Crystal  Case  Theory  Remark  Result
adlayer of acac on Al-terminated RuAl(100)  1.07 nm² cell, acac: acetylacetonate  r2SCAN+rVV10//rev-vdW-DF2  not checked against measurements; lies above a mixture of thinner and denser layers in rev-vdW-DF2  mean formation energy per adsorbate (1.9 per nm², against CH4(g), H2O(g) and H2(g)) 3.49 eV
surface-bound NH on the Al-terminated (001) plane of theta-phase CuAl2  simulation cell of 1.46 nm² in the surface plane  r2SCAN+rVV10//rev-vdW-DF2  not checked against measurements; lies above a mixture of thinner and denser layers in rev-vdW-DF2  mean formation energy per adsorbate (6.2 per nm², against NH3(g) and H2(g)) -1.50 eV; mean formation energy per adsorbate (8.2 per nm², against NH3(g) and H2(g)) -1.28 eV
layer of N,N'-dimethylacetamidinate adsorbed on Ru(10-15)  1.35 nm² cell, Me-amd: N,N'-dimethylacetamidinate  r2SCAN+rVV10//rev-vdW-DF2  not checked against measurements  mean formation energy per adsorbate (0.7 per nm², against CH4(g), NH3(g) and H2(g)) 2.23 eV; mean formation energy per adsorbate (1.5 per nm², against CH4(g), NH3(g) and H2(g)) 2.48 eV; mean formation energy per adsorbate (2.2 per nm², against CH4(g), NH3(g) and H2(g)) 2.67 eV; mean formation energy per adsorbate (3.0 per nm², against CH4(g), NH3(g) and H2(g)) 2.80 eV; mean formation energy per adsorbate (3.7 per nm², against CH4(g), NH3(g) and H2(g)) 3.09 eV
rhodium (211) surface with adsorbed SiCl  simulation cell of 1.07 nm² in the surface plane  RPBE//rev-vdW-DF2  the surface itself rearranges  mean formation energy per adsorbate (11.2 per nm², against SiH4(g), HCl(g) and H2(g)) -1.62 eV
an adlayer of N(CH3)2 on Si-terminated ZrSi2(021) (axes c < a < b)  0.92 nm² cell  optB88-vdW//rev-vdW-DF2  not checked against measurements; the surface itself rearranges; a forced packing, past saturation; may be far too high, as forms that rebuild the surface were set aside  mean formation energy per adsorbate (7.6 per nm², against CH4(g), NH3(g) and H2(g)) 2.32 eV
an adlayer of CH3CH(CH2)CH3 on Al/Ni-terminated NiAl(110)  0.94 nm² cell  r2SCAN+rVV10//rev-vdW-DF2  not checked against measurements; at best metastable in rev-vdW-DF2; a forced packing, past saturation  mean formation energy per adsorbate (8.5 per nm², against CH4(g) and H2(g)) 5.97 eV
atomic Ir adsorbed on Si-terminated IrSi(011) (axes b < a < c)  simulation cell of 1.57 nm² in the surface plane  RPBE//rev-vdW-DF2  not checked against measurements  mean formation energy per adsorbate (0.6 per nm², against Ir(s)) 1.08 eV; mean formation energy per adsorbate (17.8 per nm², against Ir(s)) 0.43 eV; mean formation energy per adsorbate (19.1 per nm², against Ir(s)) 0.44 eV
layer of adsorbed SiF on Si-terminated C49 TiSi2(021) (lattice parameters a < c < b)  simulation cell of 1.36 nm² in the surface plane  r2SCAN+rVV10//rev-vdW-DF2  not checked against measurements; at best metastable in rev-vdW-DF2  mean formation energy per adsorbate (13.3 per nm², against HF(g), SiH4(g) and H2(g)) -1.16 eV
adlayer of Cp on Si-terminated HfSi(210) (axes b < c < a)  simulation cell of 1.07 nm² in the surface plane  r2SCAN+rVV10//rev-vdW-DF2  not checked against measurements  mean formation energy per adsorbate (0.9 per nm², against CH4(g) and H2(g)) 5.13 eV; mean formation energy per adsorbate (1.9 per nm², against CH4(g) and H2(g)) 5.17 eV; mean formation energy per adsorbate (2.8 per nm², against CH4(g) and H2(g)) 5.28 eV; mean formation energy per adsorbate (3.7 per nm², against CH4(g) and H2(g)) 5.44 eV
adlayer of N(CH3)2 on the Si-terminated (110) surface of Mo5Si3  simulation cell of 1.01 nm² in the surface plane  optB88-vdW//rev-vdW-DF2  not checked against measurements; a forced packing, past saturation  mean formation energy per adsorbate (7.0 per nm², against CH4(g), NH3(g) and H2(g)) 1.95 eV
an adlayer of CH3C on Si-terminated tetragonal MoSi2(112)  1.24 nm² cell  optB88-vdW//rev-vdW-DF2  not checked against measurements; the surface itself rearranges; lies above a mixture of thinner and denser layers in rev-vdW-DF2  mean formation energy per adsorbate (8.1 per nm², against CH4(g) and H2(g)) 1.91 eV
an adlayer of atomic Si on Ni(111)  0.85 nm² cell  optB88-vdW//rev-vdW-DF2  not checked against measurements; at best metastable in rev-vdW-DF2  mean formation energy per adsorbate (15.3 per nm², against SiH4(g) and H2(g)) -0.66 eV; mean formation energy per adsorbate (16.5 per nm², against SiH4(g) and H2(g)) -0.53 eV
acac adlayer/IrAl(110) (Al/Ir termination)  1.02 nm² cell, acac: acetylacetonate  RPBE//rev-vdW-DF2  not checked against measurements; lies above a mixture of thinner and denser layers in rev-vdW-DF2  mean formation energy per adsorbate (3.9 per nm², against CH4(g), H2O(g) and H2(g)) 7.23 eV
atomic Ti adsorbed on Al-terminated γ-TiAl(110)  simulation cell of 1.37 nm² in the surface plane  rev-vdW-DF2  not checked against measurements; the surface itself rearranges  mean formation energy per adsorbate (18.3 per nm², against Ti(s)) 0.13 eV
molybdenum (321) surface with adsorbed N(CH3)2  simulation cell of 1.11 nm² in the surface plane  RPBE//rev-vdW-DF2  -  mean formation energy per adsorbate (6.3 per nm², against CH4(g), NH3(g) and H2(g)) 2.58 eV
an adlayer of atomic N on Si-terminated NbSi2(10-12)  1.53 nm² cell  rev-vdW-DF2  not checked against measurements; the surface itself rearranges  mean formation energy per adsorbate (2.0 per nm², against N2(g)) -1.20 eV; mean formation energy per adsorbate (3.9 per nm², against N2(g)) -1.11 eV; mean formation energy per adsorbate (5.9 per nm², against N2(g)) -1.03 eV; mean formation energy per adsorbate (11.7 per nm², against N2(g)) -0.83 eV